First-principles data

Formula & System & Theory & Remark & DOS at the Fermi level in cation layer 7 [per eV per cation] & DOS at the Fermi level in cation layer 8 [per eV per cation] \\
\hline
ferroelectric o-phase (Pca21) Hf0.5Zr0.5O2 (001) layer between two grounded Ta-terminated TaN (111) contacts & 8 cation planes thick, ordered alloy, rock-salt TaN strained to fit the film, abrupt single-domain model, polarization counted from cubic fluorite, with 1/2 O added and 1/2 H added for each outermost cation at its top interface, polarized toward the top interface, planes counted from the interface that the polarization points away from & r²SCAN+rVV10 & not checked against measurements; an electrode reconstructed & 0.0044 & 0.072 \\